First-principles data

With RPBE//rev-vdW-DF2, we obtain for Ir(CH2CHCHCH2)Cp adsorbed on Ir(211) (remark: the same calculation in rev-vdW-DF2 missed its lab check) a formation energy (against Ir(CH2CHCHCH2)Cp(g)) of -1.84 eV and a formation energy (against Ir(s), CH4(g) and H2(g)) of 10.38 eV.

Calculations on one H sitting in an O vacancy of amorphous In-Zn oxide having In:Zn = 2:1 (site-averaged, EF at the CBM, relative to ½O2 and ½H2) with DFT-r2SCAN (remark: a learned potential made the glass; not checked against measurements) yield a formation energy (charge +1) of 2.42 eV.

With DFT-HSE06, we obtain for an interstitial N2 molecule in amorphous In-Ga-Zn oxide (In:Ga:Zn = 2:1:3) (at a site beside a void where it rests at charge 0 as an N2 molecule, with N bonded to no metal, and N bonded to Zn at 2.48 Å, Fermi level at the conduction band minimum, against N2 gas) (remark: a learned potential made the glass; not checked against measurements; without dispersion; one site in one model) a formation energy (charge 0) of 2.20 eV.

Calculations on Hf(N(CH3)2)2 adsorbed on Si-terminated HfSi(210) (axes b < c < a) with r2SCAN+rVV10//rev-vdW-DF2 (remark: the same calculation in rev-vdW-DF2 missed its lab check) yield a formation energy (against Hf(s), CH4(g), NH3(g) and H2(g)) of 1.63 eV.

With DFT-HSE06, we obtain for fluorine interstitial (F_i) in amorphous Ga-Zn oxide with Ga:Zn = 2:1 (site of a twofold-coordinated fluoride anion at charge -1, F–Ga and F–Zn distances of 1.91 and 1.96 Å respectively, Fermi energy at the conduction band edge, with respect to ½F2) (remark: a learned potential made the glass; not checked against measurements; one site in one model) a formation energy (charge -1) of -3.20 eV.

With rev-vdW-DF2, we obtain for the CH2CCCCH adsorbate on Mo(110) (remark: this method missed its lab check) a formation energy (against CH4(g) and H2(g)) of 4.26 eV.

With optB88-vdW//rev-vdW-DF2, we obtain for BN(C(CH3)(NCH(CH3)2))(CH(CH3)2)/Co(0001) (remark: the same calculation in rev-vdW-DF2 missed its lab check) a formation energy (against BH3(g), NH3(g), CH4(g) and H2(g)) of 3.56 eV.

Calculations on interstitial H near the interface of amorphous Al2O3 on amorphous In3GaZn2O8 (5.8 Å into the amorphous Al2O3 from interface 1, bonded to 1 O at charge +1, bonded to 2 Al at charge -1, Fermi level at the VBM of amorphous In3GaZn2O8, against H2 molecules) with DFT-HSE06 (remark: one site in one model; its depth differs with its charge; not checked against measurements) yield a formation energy (charge +1) of -2.62 eV and a formation energy (charge -1) of 4.44 eV.

With DFT-PBEsol, we obtain for a lone ruthenium atom adsorbed on the (10-11) plane of its own hcp crystal (Ru) (most stable termination, unreconstructed) (remark: not checked against measurements) a formation energy (against the bulk) of 0.94 eV.

Calculations on N on O's site in amorphous In-Ga-Zn oxide (In:Ga:Zn = 2:1:1) (at an O site originally bonded to Zn at 1.98 Å, In at 2.07 Å, In at 2.15 Å, In at 2.28 Å, Fermi level at the conduction band minimum, against ½N2 and ½O2) with DFT-r2SCAN (remark: a learned potential made the glass; not checked against measurements, and a related check on crystals missed; a single hole may be bound too weakly; one site in one model) yield a formation energy (charge 0) of 4.92 eV.

Calculations on H_i near the a-HfO2/a-Al2O3 interface (distance to interface 2 = 1.4 Å, in a-Al2O3, CN(O) = 1 at q = +1, CN(Hf) = 2 at q = -1, EF - E_VBM(a-HfO2) = 0, μ referenced to H2 molecules) with DFT-r2SCAN (remark: one site in one model; not converged with the cell's size; its depth differs with its charge; not checked against measurements) yield a formation energy (charge -1) of 3.01 eV.

With DFT-r2SCAN, we obtain for interstitial H near the interfaces of HfO2 on an interfacial SiO2 layer on Si(110) (1.7 Å into the amorphous SiO2 from interface 4, the lower (110) face of Si against SiO2, bonded to 1 O at charge +1, bonded to 2 Hf at charge -1, Fermi level at the VBM of Si, against H2 molecules) (remark: one site in one model; not checked against measurements) a formation energy (charge +1) of 0.71 eV.

Calculations on atomic Si adsorbed on Si-terminated TaSi2(10-12) with optB88-vdW//rev-vdW-DF2 (remark: the same calculation in rev-vdW-DF2 missed its lab check) yield a formation energy (against SiH4(g) and H2(g)) of -0.26 eV.

With rev-vdW-DF2, we obtain for Ru(CH3C(CH2)C(CH2)CH2)(CO)3 adsorbed on Ru/Si-terminated CsCl-type RuSi(110) (remark: this method missed its lab check) a formation energy (against Ru(s), CH4(g), H2O(g) and H2(g)) of 9.48 eV.

Calculations on Pt(CH3C(O)CHC(CH2)O) adsorbed on Si-terminated PtSi(011) (axes b < a < c) with optB88-vdW//rev-vdW-DF2 (remark: the same calculation in rev-vdW-DF2 missed its lab check) yield a formation energy (against Pt(s), CH4(g), H2O(g) and H2(g)) of 3.88 eV.

With HISS, we obtain for an interstitial N2 molecule in amorphous In-Ga-Zn oxide (In:Ga:Zn = 4:2:3) (averaged over sites adjacent to voids, EF at the CBM, relative to N2 gas) (remark: a learned potential made the glass; not checked against measurements; without dispersion) a formation energy (charge 0) of 1.60 eV.

With optB88-vdW//rev-vdW-DF2, we obtain for C2 on Si-terminated NiSi2(111) (remark: the same calculation in rev-vdW-DF2 missed its lab check) a formation energy (against CH4(g) and H2(g)) of 4.44 eV.

With RPBE//rev-vdW-DF2, we obtain for SiHF2* on Si-terminated C54-TiSi2(111) (remark: the same calculation in rev-vdW-DF2 missed its lab check) a formation energy (against HF(g), SiH4(g) and H2(g)) of -2.18 eV.

With optB88-vdW//rev-vdW-DF2, we obtain for SiClN(CH3)2 adsorbed on Si-terminated TiSi(210) (axes b < c < a) (remark: the same calculation in rev-vdW-DF2 missed its lab check) a formation energy (against CH4(g), NH3(g), SiH4(g), HCl(g) and H2(g)) of -0.74 eV.

Calculations on N_O in amorphous In-Ga-Zn-O (In:Ga:Zn = 2:2:1) (at an O site originally bonded to In at 2.12 Å, Zn at 2.13 Å, In at 2.19 Å, In at 2.25 Å, Fermi level at the conduction band minimum, against ½N2 and ½O2) with DFT-HSE06 (remark: a learned potential made the glass; not checked against measurements, and a related check on crystals missed; one site in one model) yield a formation energy (charge +1) of 5.21 eV and a formation energy (charge -1) of 3.56 eV.

With optB88-vdW//rev-vdW-DF2, we obtain for Hf(HN(CH3)2)(NH2)Cp adsorbed on Hf/N-terminated HfN(100) (remark: the same calculation in rev-vdW-DF2 missed its lab check; the program warned about an electronic state) a formation energy (against Hf(s), CH4(g), NH3(g) and H2(g)) of 3.99 eV.

With RPBE//rev-vdW-DF2, we obtain for TiCl on Al-terminated Al3Ti(110) (remark: the same calculation in rev-vdW-DF2 missed its lab check) a formation energy (against Ti(s), HCl(g) and H2(g)) of -1.53 eV.

With HSE06 (relaxed in HSE06), we obtain for one added water molecule (whole or as two hydroxyls) in amorphous In-Ga-Zn oxide (In:Ga:Zn = 1:3:2) (at a site beside a void where it rests at charge 0 as two hydroxyls, with O bonded to Zn at 2.03 Å, Zn at 2.07 Å, In at 2.17 Å, and O bonded to Zn at 1.98 Å, Ga at 2.03 Å, Fermi level at the conduction band minimum, against water vapour) (remark: a learned potential made the glass; not checked against measurements, and a related check on crystals missed; without dispersion; one site in one model; includes a lasting rearrangement of the glass) a formation energy (charge 0) of -0.81 eV.

With HISS, we obtain for fluorine interstitial (F_i) in a-In-Ga-Zn-O with In:Ga:Zn = 3:2:1 (fluoride site at q = -1, bond lengths F–In 2.14 and 2.26 Å, F–Ga 2.31 Å, EF at the CBM, relative to ½F2) (remark: a learned potential made the glass; not checked against measurements; one site in one model) a formation energy (charge -1) of -3.01 eV.

With r2SCAN+rVV10//rev-vdW-DF2, we obtain for Zr(cyclo[C(CH2)CHCHCHCH]) adsorbed on Si-terminated ZrSi2(021) (axes c < a < b) (remark: the same calculation in rev-vdW-DF2 missed its lab check) a formation energy (against Zr(s), CH4(g) and H2(g)) of 4.16 eV.

Calculations on O_i near the a-HfO2/a-SiO2 interface (on the a-HfO2 side, 0.3 Å from interface 2, bonds: 2 O at charge +2, 1 Hf and 1 Si at charge -2, Fermi level at the valence band maximum of a-HfO2, chemical potential from O2 molecules) with DFT-HSE06 (remark: one site in one model; includes a wider rearrangement of the stack; not converged with the cell's size; its depth differs with its charge; not checked against measurements) yield a formation energy (charge -2) of 3.95 eV.

With DFT-r2SCAN, we obtain for Cl_O in a-InGaZnO4 (cooling rate 3 K/ps) (Fermi level at the conduction band edge, reference states ½Cl2 and ½O2, oxygen site with original nearest neighbors Zn (1.98 Å) and In (2.15, 2.17, 2.19 Å)) (remark: a learned potential made the glass; not checked against measurements; one site in one model) a formation energy (charge +1) of 1.79 eV.

Calculations on N on O's site in amorphous Ga-Zn oxide (Ga:Zn = 5:1) (at an O site originally bonded to Ga at 1.83 Å, Ga at 1.86 Å, Ga at 1.93 Å, Fermi level at the conduction band minimum, against ½N2 and ½O2) with DFT-r2SCAN (remark: a learned potential made the glass; not checked against measurements, and a related check on crystals missed; a single hole may be bound too weakly; one site in one model) yield a formation energy (charge 0) of 4.25 eV.

Calculations on F_O in amorphous In-Ga-Zn-O (In:Ga:Zn = 3:1:2) (at an O site originally bonded to Zn at 1.94 Å, Ga at 1.95 Å, Zn at 2.06 Å, In at 2.24 Å, Fermi level at the conduction band minimum, against ½F2 and ½O2) with HISS (remark: a learned potential made the glass; not checked against measurements; one site in one model; may include the glass's own relaxation; includes a lasting rearrangement of the glass) yield a formation energy (charge -1) of 2.14 eV.

With HISS, we obtain for fluorine interstitial (F_i) in amorphous In-Zn oxide with In:Zn = 5:1 (site of a threefold-coordinated fluoride anion at charge -1, F–In distances of 2.19, 2.25 and 2.34 Å, Fermi energy at the conduction band edge, with respect to ½F2) (remark: a learned potential made the glass; not checked against measurements; one site in one model) a formation energy (charge -1) of -3.37 eV.

Calculations on SiClOCH(CH2N(CH3)2)(CH3) adsorbed on Ni/Si-terminated NiSi(111) with optB88-vdW//rev-vdW-DF2 (remark: the same calculation in rev-vdW-DF2 missed its lab check) yield a formation energy (against CH4(g), NH3(g), H2O(g), SiH4(g), HCl(g) and H2(g)) of 0.90 eV.

With RPBE//rev-vdW-DF2, we obtain for AlH(N(CH3)2) adsorbed on Al/Rh-terminated RhAl(110) (remark: the same calculation in rev-vdW-DF2 missed its lab check) a formation energy (against Al(s), CH4(g), NH3(g) and H2(g)) of 0.48 eV.